Pt2WGe3 (space group Pmc21) by r2SCAN => nearest neighbours (Pt–Ge) 2.47 Å, nearest neighbours (W–Ge) 2.59 Å